Simulation summary

a mean-field microkinetic model on optB88-vdW//rev-vdW-DF2 (worse than guessing on published processes) predicts that thermal ALD of CoSi2 on Si-terminated CoSi2(111) from Co(iPr-amd)2, then Si2Cl6, then H2 (doses: 10 Pa for 2 s then 100 Pa for 10 s then 100 Pa for 10 s, with 5 s purges, iPr-amd: N,N'-diisopropylacetamidinate) (remark: this model missed its lab check; growth from the precursor alone may be false; the precursor already loosens a ligand as it lands; the model has no sink for the precursor's carbon, so any that stays limits growth; saturation is unsure, as dense layers rebuild the surface; self-limited growth, off the film's composition, with solid C favoured) has a net GPC (Co, 300 °C) of 4.5 atoms/nm² and a net GPC (Si, 300 °C) of 0.21 atoms/nm².